First-principles data

We ran r2SCAN+U on AuFeO2 (P6_3/mmc, #194) and found that its mass density is 9.46 g/cc and its energy relative to competing phases is 23 meV atom⁻¹.
We ran r2SCAN meta-GGA on Zr4Si7 (P-4m2) and found that its mass density is 5.01 g/cc, its energy relative to competing phases is 2 meV atom⁻¹, its E_coh per atom is 5.75 eV atom⁻¹ and its DOS at the Fermi level is 0.24 per eV per atom.
We ran r2SCAN meta-GGA on NbO2 (I41/amd) and found that its mass density is 5.85 g/cc, its energy relative to competing phases is 72 meV atom⁻¹, its E_coh per atom is 6.76 eV atom⁻¹ and its DOS at the Fermi level is 0.24 per eV per atom. Measurements on NbO2 (I41/a) find a density of 5.9 g/cm³ (single crystal, 293 K). Measurements on NbO2 (tetragonal, I41/a) find a cohesive energy of 6.9272 eV per atom (0 K).
We ran r2SCAN meta-GGA on Ta4Cu2O11 (C2/c, #15) and found that its mass density is 8.18 g/cc, its energy relative to competing phases is 34 meV atom⁻¹ and its E_coh per atom is 6.77 eV atom⁻¹.
When WAlO4 (C2/m, #12) is calculated with r2SCAN+U, the mass density is 7.67 g/cc and the energy relative to competing phases is -18 meV atom⁻¹. Measurements on it find a density of 7.69 g/cm³ (single crystal).
When TiCu2Gd2La2O10 (P2_1/c, #14) is calculated with r2SCAN+U, the mass density is 7.19 g/cc and the energy relative to competing phases is 8 meV atom⁻¹.
When Al4CdP4S (I-4, #82) is calculated with r2SCAN meta-GGA, the mass density is 2.94 g/cc, the energy relative to competing phases is 58 meV atom⁻¹ and the E_coh per atom is 3.90 eV atom⁻¹.
We ran r2SCAN+U on NbTiO4 (Pc, #7) and found that its mass density is 5.03 g/cc and its energy relative to competing phases is -22 meV atom⁻¹.